{"compound": "theta-Al2O3", "space_group": "C2/m", "system": "Si on Al's site next to interstitial H, charge +1, spin 1/2, on the Al site with 4 O at a mean 1.77 Å, about C1 symmetry, nucleus: O with 1 Si at 1.66 Å and 2 Al at 1.91 to 1.96 Å, 2.16 Å from the atom with the most spin", "method": "HSE", "remark": "this charge is never the stable one", "smallest-magnitude principal value of the ¹⁷O hyperfine tensor [MHz]": -43.6, "intermediate-magnitude principal value of the ¹⁷O hyperfine tensor [MHz]": -43.8, "oxygen-17 hyperfine interaction tensor eigenvalue farthest from zero [MHz]": -73.8, "core correction A1c to the ¹⁷O Fermi-contact hyperfine coupling [MHz]": 7.16}